{"compound": "wurtzite BeTe", "space_group": "P63mc", "system": "[11-20] axis strained uniaxially by -0.75%", "method": "PBE+SOC", "E_strained − E_unstrained [meV atom⁻¹]": 0.524, "axial stress under uniaxial loading (tensile positive) [GPa]": -0.981}
{"compound": "dolomite-type MgB2SnO6", "method": "r²SCAN", "min. optical phonon freq. at Γ (imag. as negative) [1/cm]": 218.0, "one-third of the trace of the high-frequency dielectric tensor": 3.173, "long-wavelength refractive index n∞ averaged over polarisation directions": 1.781, "birefringence Δn (ne − no)": -0.123}
{"compound": "Rb2SnO2", "space_group": "P212121", "system": "under biaxial strain of -1.5% in the (001) plane, other dimensions fixed", "method": "GGA-PBE", "computed electronic band gap [eV]": 2.26}
{"compound": "Ta3NbCN3", "space_group": "Cm", "system": "at 12 gigapascals", "method": "r²SCAN", "electronic DOS in a window of about ±0.2 eV centered on the Fermi energy [states/eV per atom]": 0.269}
{"compound": "Ag3Cu3SnSb", "space_group": "Pmm2", "system": "at 8 gigapascals", "method": "GGA-PBEsol", "computed electronic band gap [eV]": 0.00}
{"compound": "CoNiSi4", "space_group": "P4/mmm", "system": "-1% biaxial strain in the (001) plane", "method": "GFN1-xTB (tight binding)", "average volume per atom [Å3/atom]": 14.1}
{"compound": "Sn8Ge7C", "space_group": "F-43m", "method": "GGA-PBEsol", "bulk modulus B [GPa]": 49}
{"compound": "ordered TaSe1.5Te0.5", "space_group": "P3m1", "method": "GGA-PBE", "computed electronic band gap [eV]": 0.00}
{"compound": "TiPd2Zn", "space_group": "P4/mmm", "method": "GGA-PBEsol", "electronic DOS in a window of about ±0.2 eV centered on the Fermi energy [states/eV per atom]": 0.894, "avg. Fermi velocity vF [10⁵ m/s]": 2.759}
{"compound": "Co4Pd", "space_group": "Cmcm", "system": "[100] axis strained uniaxially by -1.5%", "method": "GGA-PBE", "maximum first-shell Co–neighbour separation r_max [Å]": 2.900, "average transverse strain [%]": 0.474}
{"compound": "LuSe", "space_group": "F-43m", "method": "DFT-LDA", "computed electronic band gap [eV]": 0.00}
{"compound": "ordered Ge0.5Sn0.5O", "space_group": "P4mm", "method": "r2SCAN+rVV10", "electron effective mass m* [m₀]": 0.28}
{"compound": "ScGe2SbTe5", "space_group": "P3m1", "system": "(10-10)-plane biaxial strain: +1%", "method": "rev-vdW-DF2", "hole effective mass (harmonic mean over directions) [m₀]": 0.162, "E_strained − E_unstrained [meV atom⁻¹]": 1.343, "average in-plane stress (σxx + σyy)/2 (tensile > 0) [GPa]": 0.757}
{"compound": "ordered Mg0.25Zn0.75Se", "space_group": "Pm-3m", "method": "GGA-PBE", "remark": "without LO-TO splitting", "highest-frequency Γ mode without LO–TO splitting [1/cm]": 252}
{"compound": "RbSO2F", "space_group": "P21/m", "system": "(001)-plane biaxial strain: +2%", "method": "GGA-PBEsol", "computed direct band gap [eV]": 4.134}
{"compound": "Bi2MnFeO6", "space_group": "P4/mmm", "system": "at 16 gigapascals", "method": "SevenNet-0 (machine-learned potential)", "average volume per atom [Å3/atom]": 11.3}
{"compound": "Ni3Sn4", "space_group": "C2/m", "system": "under biaxial strain of -3% in the (100) plane, other dimensions fixed", "method": "GGA-PBEsol", "nearest-neighbor distance averaged over all atoms [Å]": 2.513, "smallest first-neighbour distance of nickel [Å]": 2.476, "maximum first-shell Ni–neighbour separation r_max [Å]": 2.714}
{"compound": "TaSbV2O10", "space_group": "P4", "method": "GGA-PBE", "remark": "doubtful", "hole effective mass (harmonic mean over directions) [m₀]": 2.026}
{"compound": "Nb3CN2", "space_group": "Pmmn", "method": "GGA-PBE", "lattice constant a [Å]": 3.139, "length of lattice vector b [Å]": 4.429, "cell length c [Å]": 9.473, "crystal density [g/cc]": 8.038, "nearest-neighbor distance averaged over all atoms [Å]": 2.197, "smallest first-neighbour distance of carbon [Å]": 2.185}
{"compound": "TiVO4", "space_group": "Pc", "system": "[010] axis strained uniaxially by -0.75%", "method": "PET-OMat-S (machine-learned potential)", "average volume per atom [Å3/atom]": 10.5}
{"compound": "ordered Ga0.5Al0.5P0.5As0.5", "space_group": "R3m", "method": "r²SCAN", "formation energy from the elements [eV per atom]": -0.57}
{"compound": "SnSb2S2Te2", "space_group": "R3m", "method": "rev-vdW-DF2", "average volume per atom [Å3/atom]": 27.8}
{"compound": "ordered GaP0.5As0.5", "space_group": "Pmn21", "system": "under biaxial strain of +2% in the (001) plane, other dimensions fixed", "method": "GGA-PBEsol", "remark": "without LO-TO splitting", "highest-frequency Γ mode without LO–TO splitting [1/cm]": 346}
{"compound": "ordered Sc0.5In0.5N", "space_group": "R-3m", "method": "GGA-PBE", "formation energy from the elements [eV per atom]": -0.81}
{"compound": "CrTaNb4N6", "space_group": "P3m1", "method": "MACE-MPA-0 (machine-learned potential)", "min. optical phonon freq. at Γ (imag. as negative) [1/cm]": 47.30}
{"compound": "PbAl2TiO6", "space_group": "I-42m", "system": "at 10 GPa", "method": "GGA-PBE", "lattice constant a [Å]": 5.169, "cell length c [Å]": 7.368, "crystal density [g/cc]": 6.832, "nearest-neighbor distance averaged over all atoms [Å]": 1.960}
{"compound": "Ca2CdSnF8", "space_group": "P4mm", "method": "HSE06@PBE", "computed electronic band gap [eV]": 3.48}
{"compound": "Sr2CaTi2O7", "space_group": "I4mm", "method": "GGA-PBE", "formation energy from the elements [eV per atom]": -3.11}
{"compound": "TaNbVN3", "space_group": "P-6", "system": "-4.5% biaxial strain in the (0001) plane, other dimensions held", "method": "GGA-PBE", "remark": "doubtful: the k-mesh, or the interpolation on it, may be too coarse", "electronic DOS in a window of about ±0.2 eV centered on the Fermi energy [states/eV per atom]": 0.196}
{"compound": "Ge3Sb2S3Te3", "space_group": "Cm", "system": "(100)-plane biaxial strain: +1.5%", "method": "GGA-PBEsol", "average volume per atom [Å3/atom]": 26.5}
{"compound": "Pb4Ti2Sb2O13", "space_group": "Imm2", "system": "(100)-plane biaxial strain: -1.5%", "method": "GGA-PBE", "average volume per atom [Å3/atom]": 13.7}
{"compound": "zhangpeishanite (BaFCl)", "system": "uniaxial strain ∥ [110]: +1%, transverse dimensions constant", "method": "GGA-PBE", "electron effective mass m* [m₀]": 0.58}